First-principles data

Sr2FeAl3O8 in P21 | r²SCAN+U | mean atomic volume: 14 A^3/atom